Simulation summary

* tetragonal Sc₃Zn₂In (space group P4/mmm): LDA (VWN) electronic density of states near the Fermi level (within about 0.2 eV) 0.837 states/eV per atom
* tetragonal PdGa₅ (space group I4/mcm), gold-on-palladium substitution, 1 out of 4: r²SCAN unit-cell edge length a 6.456 Å, c-axis length 9.987 Å, mean distance between the dopant and its 10 nearest neighbours 2.726 Å, volumetric strain based on volume per atom 1.595 %
* tetragonal HfTi₂Al₄ (space group I4/mmm), (101)-oriented surface, 12.4 Å thick layer: SOGGA theoretical energy gap 0.00 eV
* orthorhombic Au₅Ag₆Cu (space group Immm), (001)-oriented surface, 6.0 Å thick layer: rev-vdW-DF2 workfunction 4.93 eV